Co(acac)3(ad) → Co(CH$_{3}$C(O)CHC(CH$_{2}$)O)(acac)2(ad) + H(ad) at the cobalt (0001) surface, acac: acetylacetonate by harmonic transition-state theory on rev-vdW-DF2 (remark: this method missed its lab check on barriers; close to its periodic image, so may depend on the cell's size; the barrier may be far too high, as the path may not begin at the reactant's lowest pose; it probably has a faster way to split) -> log10 of the rate constant of the forward reaction in s⁻¹ at 200 °C 7.1, log10 of the rate constant of the forward reaction in s⁻¹ at 300 °C 8.0, log10 of the rate constant of the forward reaction in s⁻¹ at 400 °C 8.7, log₁₀(k_−1/s⁻¹), reverse step, per site with θ = 1 for each reacting adsorbate, T = 300 °C 5.1, log10 of the fraction of gas-phase collisions with the surface that lead to reaction at 300 °C 0.0
the reaction MoO2I2* + Si* → MoO2I* + SiI* on Mo(321) precovered with 5.4 Si per nm², 1.11 nm² cell by harmonic transition-state theory on optB88-vdW//rev-vdW-DF2 (remark: the same calculation in rev-vdW-DF2 missed its lab check on clean surfaces' barriers; it may split as it lands; may be too fast, as any rise to the separated fragments isn't counted) -> log10 of the site-normalized forward rate constant in s⁻¹ at unit coverages, 200 °C 4.7, log10 of the site-normalized forward rate constant in s⁻¹ at unit coverages, 300 °C 6.0, log10 of the site-normalized forward rate constant in s⁻¹ at unit coverages, 400 °C 7.0
dissociation of adsorbed Rh(CH$_{2}$CHCH$_{2}$)$_{3}$ into adsorbed Rh(CH$_{2}$CHCH$_{2}$)$_{2}$(CH$_{2}$CHCH) and H on CH$_{2}$CHCH$_{2}$-precovered Rh(111) (1.9 CH$_{2}$CHCH$_{2}$ per nm²), 1.57 nm² of surface per periodic cell by harmonic transition-state theory on RPBE//rev-vdW-DF2 (remark: the barrier may be far too high, as the path may not begin at the reactant's lowest pose; may be too fast, as any rise to the separated fragments isn't counted; the reactant is unbound in this method, so this means little) -> log10 of the rate constant of the forward reaction in s⁻¹ at 200 °C 10.3, log10 of the rate constant of the forward reaction in s⁻¹ at 300 °C 11.0, log10 of the rate constant of the forward reaction in s⁻¹ at 400 °C 11.4
reaction TiCpCl* → TiCl* + (Cp)* on Si/Ti-terminated C54-TiSi2(131) (axes a < b < c) by harmonic transition-state theory on optB88-vdW//rev-vdW-DF2 (remark: the same calculation in rev-vdW-DF2 missed its lab check on barriers; the saddle has no imaginary mode on a rigid slab; the surface itself rearranges; DFT didn't follow the whole path) -> log10 of the rate constant of the forward reaction in s⁻¹ at 200 °C -1.2, log10 of the rate constant of the forward reaction in s⁻¹ at 300 °C 1.2, log10 of the rate constant of the forward reaction in s⁻¹ at 400 °C 2.9, log₁₀(k_−1/s⁻¹), reverse step, per site with θ = 1 for each reacting adsorbate, T = 300 °C 8.5
elementary step Al(CH$_{3}$)$_{2}$Cl* → Al(CH$_{3}$)$_{2}$* + Cl* on IrAl(110) (Al/Ir termination, F precoverage 9.8 nm⁻²), 1.02 nm² of surface per periodic cell by harmonic transition-state theory on rev-vdW-DF2 (remark: this method missed its lab check on clean surfaces' barriers; the surface itself rearranges; the layer rearranges into a higher form than its reference, and a lower one may exist; an adsorbed state may be short-lived; it may split as it lands; the layer has a lower arrangement that the search missed; the saddle has no imaginary mode on a rigid slab; the search may have missed a lower arrangement of the layer; may include a further rebuilding of the surface; may be too fast, as any rise to the separated fragments isn't counted) -> log10 of the rate constant of the forward reaction in s⁻¹ at 200 °C 11.5, log10 of the rate constant of the forward reaction in s⁻¹ at 300 °C 11.6, log10 of the rate constant of the forward reaction in s⁻¹ at 400 °C 11.7
Langmuir–Hinshelwood step RuCl4* + Si* → RuCl3* + SiCl* on the (0001) surface of Ru precovered with 11.8 Si per nm², lateral cell area: 1.02 nm² by harmonic transition-state theory on optB88-vdW//rev-vdW-DF2 (remark: the same calculation in rev-vdW-DF2 missed its lab check on clean surfaces' barriers; it may split as it lands; the layer has a lower arrangement that the search missed; the barrier may be too high, as the path starts above the reactants' lowest state; the surface itself rearranges; a lower path, on which other bonds change too, may exist; only an estimate, as no saddle converged; may be too fast, as any rise to the separated fragments isn't counted) -> log10 of the site-normalized forward rate constant in s⁻¹ at unit coverages, 200 °C -2.4, log10 of the site-normalized forward rate constant in s⁻¹ at unit coverages, 300 °C 0.4, log10 of the site-normalized forward rate constant in s⁻¹ at unit coverages, 400 °C 2.4
the reaction IrF6* + B* → IrF5* + BF* on Ir(111) precovered with 21.3 B per nm², 1.03 nm² cell by harmonic transition-state theory on rev-vdW-DF2 (remark: this method missed its lab check on clean surfaces' barriers; the surface itself rearranges; an adsorbed state may be short-lived; the search may have missed a lower arrangement of the layer; the barrier may be too low, as DFT didn't follow the whole path; only an estimate, as no saddle converged; may be too fast, as any rise to the separated fragments isn't counted) -> log10 of the site-normalized forward rate constant in s⁻¹ at unit coverages, 200 °C 1.3, log10 of the site-normalized forward rate constant in s⁻¹ at unit coverages, 300 °C 3.2, log10 of the site-normalized forward rate constant in s⁻¹ at unit coverages, 400 °C 4.5
the reaction Sc(acac)3* → Sc(acac)2* + acac* on Al/Sc-terminated Al3Sc(111) precovered with 10.3 Sc per nm², 2.03 nm² cell, acac: acetylacetonate by harmonic transition-state theory on RPBE//rev-vdW-DF2 (remark: the surface itself rearranges; it may split as it lands; the saddle has no imaginary mode on a rigid slab; may be too fast, as any rise to the separated fragments isn't counted) -> log10 of the rate constant of the forward reaction in s⁻¹ at 200 °C 6.7, log10 of the rate constant of the forward reaction in s⁻¹ at 300 °C 7.9, log10 of the rate constant of the forward reaction in s⁻¹ at 400 °C 8.7
the reaction Ni(CH2CHCH2)(Cp)* → Ni(CH2CCH2)(Cp)* + H* on Ni-terminated δ-Ni2Si(100) (axes b < a < c) precovered with 2.9 N(CH3)2 per nm², 1.05 nm² cell by harmonic transition-state theory on optB88-vdW//rev-vdW-DF2 (remark: the same calculation in rev-vdW-DF2 missed its lab check on clean surfaces' barriers; the layer rearranges into a higher form than its reference, and a lower one may exist; an adsorbate's ring lies on the surface, and has nearly left its metal; may be too fast, as any rise to the separated fragments isn't counted) -> log10 of the rate constant of the forward reaction in s⁻¹ at 200 °C 2.3, log10 of the rate constant of the forward reaction in s⁻¹ at 300 °C 4.3, log10 of the rate constant of the forward reaction in s⁻¹ at 400 °C 5.7
the reaction H2* → 2 H* on Al/Rh-terminated RhAl(110) precovered with 8.9 CH3 per nm², 1.01 nm² cell by harmonic transition-state theory on rev-vdW-DF2 (remark: this method missed its lab check on clean surfaces' barriers; getting through the layer probably has a higher barrier) -> log10 of the rate constant of the forward reaction in s⁻¹ at 200 °C 7.4, log10 of the rate constant of the forward reaction in s⁻¹ at 300 °C 7.8, log10 of the rate constant of the forward reaction in s⁻¹ at 400 °C 8.1, log₁₀(k_−1/s⁻¹), reverse step, per site with θ = 1 for each reacting adsorbate, T = 300 °C 10.0, common logarithm of the reaction probability per surface collision from the gas phase at 300 °C, layer blocking not included -3.9
the reaction Al(N(CH3)2)2(Me-amd)* → Al(N(CH3)2)(Me-amd)* + N(CH3)2* on Al-terminated Ni2Al3(10-11), Me-amd: N,N'-dimethylacetamidinate by harmonic transition-state theory on rev-vdW-DF2 (remark: this method missed its lab check on barriers; the barrier may be far too high, as the path may not begin at the reactant's lowest pose) -> log10 of the rate constant of the forward reaction in s⁻¹ at 200 °C 5.9, log10 of the rate constant of the forward reaction in s⁻¹ at 300 °C 7.5, log10 of the rate constant of the forward reaction in s⁻¹ at 400 °C 8.7, log₁₀(k_−1/s⁻¹), reverse step, per site with θ = 1 for each reacting adsorbate, T = 300 °C 3.2, log10 of the fraction of gas-phase collisions with the surface that lead to reaction at 300 °C 0.0
reaction NiCp(NO)* → Ni(Cp)* + NO* on Al/Ni-terminated NiAl(110) precovered with 2.1 CH3CH(CH2)CH3 per nm², 0.94 nm² of surface per periodic cell by harmonic transition-state theory on RPBE//rev-vdW-DF2 (remark: may be too fast, as any rise to the separated fragments isn't counted) -> log10 of the rate constant of the forward reaction in s⁻¹ at 200 °C 5.8, log10 of the rate constant of the forward reaction in s⁻¹ at 300 °C 7.1, log10 of the rate constant of the forward reaction in s⁻¹ at 400 °C 8.0, common logarithm of the reaction probability per surface collision from the gas phase at 300 °C, layer blocking not included -8.8
elementary step Al(C$_{2}$H$_{5}$)$_{2}$* + Ti(CH$_{3}$)Cl$_{3}$* → Al(C$_{2}$H$_{5}$)$_{2}$Cl* + Ti(CH$_{3}$)Cl$_{2}$* on Al-terminated Al$_{3}$Ti(110) by harmonic transition-state theory on rev-vdW-DF2 (remark: this method missed its lab check on barriers; further bonds break past the saddle) -> log10 of the site-normalized forward rate constant in s⁻¹ at unit coverages, 200 °C 6.8, log10 of the site-normalized forward rate constant in s⁻¹ at unit coverages, 300 °C 7.8, log10 of the site-normalized forward rate constant in s⁻¹ at unit coverages, 400 °C 8.5, log₁₀(k_−1/s⁻¹), reverse step, per site with θ = 1 for each reacting adsorbate, T = 300 °C 10.6
the reaction SiH4* → SiH3* + H* on Si-terminated CoSi2(111) precovered with 1.8 PF3 per nm², 1.12 nm² cell by harmonic transition-state theory on RPBE//rev-vdW-DF2 (remark: the reactant is unbound in this method, so this means little) -> log10 of the rate constant of the forward reaction in s⁻¹ at 200 °C 5.6, log10 of the rate constant of the forward reaction in s⁻¹ at 300 °C 6.7, log10 of the rate constant of the forward reaction in s⁻¹ at 400 °C 7.5
SiHCl$_{2}$–Cl bond-breaking step SiHCl$_{3}$* → SiHCl$_{2}$* + Cl* on Si-terminated TaSi$_{2}$(10$\bar{1}$2) with 7.9 CH$_{3}$ nm⁻² preadsorbed, 1.53 nm² of surface per periodic cell by harmonic transition-state theory on rev-vdW-DF2 (remark: this method missed its lab check on clean surfaces' barriers; the surface itself rearranges; the layer has a lower arrangement that the search missed; the barrier may be too high, as the path starts above the reactants' lowest state; the layer rearranges into a higher form than its reference, and a lower one may exist; the barrier may be too low, as DFT didn't follow the whole path) -> log10 of the rate constant of the forward reaction in s⁻¹ at 200 °C -6.4, log10 of the rate constant of the forward reaction in s⁻¹ at 300 °C -3.0, log10 of the rate constant of the forward reaction in s⁻¹ at 400 °C -0.6
the reaction SiH4* → SiH3* + H* on Ni/Si-terminated NiSi(111) precovered with 1.3 iPr-amd per nm², 1.54 nm² cell, iPr-amd: N,N'-diisopropylacetamidinate by harmonic transition-state theory on rev-vdW-DF2 (remark: this method missed its lab check on clean surfaces' barriers; an adsorbed state may be short-lived; no saddle was found on the path) -> log10 of the rate constant of the forward reaction in s⁻¹ at 200 °C 9.7, log10 of the rate constant of the forward reaction in s⁻¹ at 300 °C 9.9, log10 of the rate constant of the forward reaction in s⁻¹ at 400 °C 10.1
conversion of adsorbed CHCHCHCHC and adsorbed oxygen into adsorbed CCHCHCHC and adsorbed OH on Pt(111) by harmonic transition-state theory on r²SCAN+rVV10//rev-vdW-DF2 (remark: the same calculation in rev-vdW-DF2 missed its lab check on barriers) -> log10 of the site-normalized forward rate constant in s⁻¹ at unit coverages, 200 °C -0.8, log10 of the site-normalized forward rate constant in s⁻¹ at unit coverages, 300 °C 1.7, log10 of the site-normalized forward rate constant in s⁻¹ at unit coverages, 400 °C 3.4, log₁₀(k_−1/s⁻¹), reverse step, per site with θ = 1 for each reacting adsorbate, T = 300 °C 0.7
surface dissociation step C$_{2}$H$_{4}$* + * → CH$_{2}$CH* + H* on Hf/N-terminated HfN(100) by harmonic transition-state theory on r²SCAN+rVV10//rev-vdW-DF2 (remark: the same calculation in rev-vdW-DF2 missed its lab check on barriers) -> log10 of the rate constant of the forward reaction in s⁻¹ at 200 °C 2.8, log10 of the rate constant of the forward reaction in s⁻¹ at 300 °C 4.6, log10 of the rate constant of the forward reaction in s⁻¹ at 400 °C 5.9, log₁₀(k_−1/s⁻¹), reverse step, per site with θ = 1 for each reacting adsorbate, T = 300 °C 6.1, log10 of the fraction of gas-phase collisions with the surface that lead to reaction at 300 °C 0.0
reaction Ir(C2H4)2(Cp)* → Ir(C2H4)2* + (Cp)* on Si-terminated IrSi(011) (axes b < a < c) by harmonic transition-state theory on optB88-vdW//rev-vdW-DF2 (remark: the same calculation in rev-vdW-DF2 missed its lab check on barriers; the barrier may be far too high, as the path may not begin at the reactant's lowest pose; DFT didn't follow the whole path) -> log10 of the rate constant of the forward reaction in s⁻¹ at 200 °C 7.6, log10 of the rate constant of the forward reaction in s⁻¹ at 300 °C 8.8, log10 of the rate constant of the forward reaction in s⁻¹ at 400 °C 9.6, log₁₀(k_−1/s⁻¹), reverse step, per site with θ = 1 for each reacting adsorbate, T = 300 °C -4.0, log10 of the fraction of gas-phase collisions with the surface that lead to reaction at 300 °C 0.0
reaction TiCpCl3* → TiCl3* + (Cp)* on Si/Ti-terminated Ti5Si3(0001) by harmonic transition-state theory on rev-vdW-DF2 (remark: this method missed its lab check on barriers; the program warned about an electronic state; it probably has a faster way to split; the saddle is mainly another motion than the bond's breaking) -> log10 of the rate constant of the forward reaction in s⁻¹ at 200 °C -0.1, log10 of the rate constant of the forward reaction in s⁻¹ at 300 °C 2.3, log10 of the rate constant of the forward reaction in s⁻¹ at 400 °C 4.0, log₁₀(k_−1/s⁻¹), reverse step, per site with θ = 1 for each reacting adsorbate, T = 300 °C -14.9, log10 of the fraction of gas-phase collisions with the surface that lead to reaction at 300 °C 0.0
SiF$_{3}$CH$_{3}$(ads) → CH$_{3}$(ads) + SiF$_{3}$(ads) on ZrSi$_{2}$(021) (Si termination, axis order c < a < b) by harmonic transition-state theory on RPBE//rev-vdW-DF2 (remark: the reactant is unbound in this method, so this means little) -> log10 of the rate constant of the forward reaction in s⁻¹ at 200 °C -7.9, log10 of the rate constant of the forward reaction in s⁻¹ at 300 °C -4.6, log10 of the rate constant of the forward reaction in s⁻¹ at 400 °C -2.2
AlCl4* → AlCl3* + Cl* step on the (101) face of Al/Cu-terminated θ-CuAl2 by harmonic transition-state theory on optB88-vdW//rev-vdW-DF2 (remark: the same calculation in rev-vdW-DF2 missed its lab check on barriers) -> log10 of the rate constant of the forward reaction in s⁻¹ at 200 °C 11.1, log10 of the rate constant of the forward reaction in s⁻¹ at 300 °C 11.3, log10 of the rate constant of the forward reaction in s⁻¹ at 400 °C 11.4, log₁₀(k_−1/s⁻¹), reverse step, per site with θ = 1 for each reacting adsorbate, T = 300 °C 6.7
surface reaction SiF$_{4}$* ⟶ SiF$_{3}$* + F* over Si-terminated MnP-type RhSi (011) (b < a < c) bearing 15.2 Si per nm² of precoverage, 1.58 nm² of surface per periodic cell by harmonic transition-state theory on r²SCAN+rVV10//rev-vdW-DF2 (remark: the same calculation in rev-vdW-DF2 missed its lab check on clean surfaces' barriers) -> log10 of the rate constant of the forward reaction in s⁻¹ at 200 °C 3.1, log10 of the rate constant of the forward reaction in s⁻¹ at 300 °C 4.7, log10 of the rate constant of the forward reaction in s⁻¹ at 400 °C 5.7, log₁₀(k_−1/s⁻¹), reverse step, per site with θ = 1 for each reacting adsorbate, T = 300 °C -1.5, log10 of the fraction of gas-phase collisions with the surface that lead to reaction at 300 °C -7.9
ligand dissociation Ru(CH$_{2}$C(CH)CH$_{2}$)* → Ru* + CH$_{2}$C(CH)CH$_{2}$* on the mixed Al/Ru-terminated (110) face of RuAl by harmonic transition-state theory on optB88-vdW//rev-vdW-DF2 (remark: the same calculation in rev-vdW-DF2 missed its lab check on barriers; the barrier may be far too high, as the path may not begin at the reactant's lowest pose) -> log10 of the rate constant of the forward reaction in s⁻¹ at 200 °C 1.9, log10 of the rate constant of the forward reaction in s⁻¹ at 300 °C 3.8, log10 of the rate constant of the forward reaction in s⁻¹ at 400 °C 5.2, log₁₀(k_−1/s⁻¹), reverse step, per site with θ = 1 for each reacting adsorbate, T = 300 °C 8.6
reaction Al(acac)(CH3)* → Al(CH3)* + acac* on Al/Cu-terminated η2-CuAl(001) (axes b < c < a), acac: acetylacetonate by harmonic transition-state theory on r²SCAN+rVV10//rev-vdW-DF2 (remark: the same calculation in rev-vdW-DF2 missed its lab check on barriers) -> log10 of the rate constant of the forward reaction in s⁻¹ at 200 °C -5.5, log10 of the rate constant of the forward reaction in s⁻¹ at 300 °C -1.8, log10 of the rate constant of the forward reaction in s⁻¹ at 400 °C 0.8, log₁₀(k_−1/s⁻¹), reverse step, per site with θ = 1 for each reacting adsorbate, T = 300 °C 8.5
the reaction RuCl2(CO)3* → RuCl(CO)3* + Cl* on Ru/Si-terminated CsCl-type RuSi(110) precovered with 4.1 I per nm², 0.97 nm² cell by harmonic transition-state theory on optB88-vdW//rev-vdW-DF2 (remark: the same calculation in rev-vdW-DF2 missed its lab check on clean surfaces' barriers; may be too fast, as any rise to the separated fragments isn't counted) -> log10 of the rate constant of the forward reaction in s⁻¹ at 200 °C 4.6, log10 of the rate constant of the forward reaction in s⁻¹ at 300 °C 6.0, log10 of the rate constant of the forward reaction in s⁻¹ at 400 °C 7.1